DFT results

| Crystal | Space group | System | Theory | Remark | Energy of substitution [eV] |
|---|---|---|---|---|---|
| AgCd2GaS2Se2 | Cm | Te substituting for Se (next to 3 Cd and 1 Ga), 1 in 8 | r²SCAN+D3(BJ)-ATM | doubtful: it includes the strain energy of another functional's geometry | 0.71 |
| Ir4 Si4 Ta3 Zr1 | Pm | Nb_Ta (next to 6 Ir, 5 Si and 4 Ta), 1 in every 6 substituted | HSE06 | doubtful: it includes the strain energy of another functional's geometry | -0.16 |
| C2 Hf2 N3 Zr3 | R3m | P_C (next to 3 Hf and 3 Zr), 1 in every 8 substituted | PBEsol | - | 1.03 |
| 2H ε-gallium selenide | - | Na_Ga (site 1 of 2), 1 in every 16 substituted | HSE06+D3(BJ) | doubtful: it includes the strain energy of another functional's geometry | 0.87 |
| Pt14 V1 Zn1 | P4/mmm | Pd_Pt (site 1 of 5), 1 in every 28 substituted | PBEsol | - | -0.27 |
| Ge1 Si9 Sn6 | Cm | P_Si (site 8 of 9), 1 in every 27 substituted | r²SCAN+rVV10 | - | 0.40 |
| Cd3 Ge1 In2 O8 | P1 | Ga_Cd (site 1 of 3), 1 in every 6 substituted | PET-MAD-S 1.6 (machine-learned potential) | - | -2.15 |
| Ge1 La1 Zr1 | I4/mmm | Sn_Ge, 1 in every 10 substituted | r2SCAN | - | 0.38 |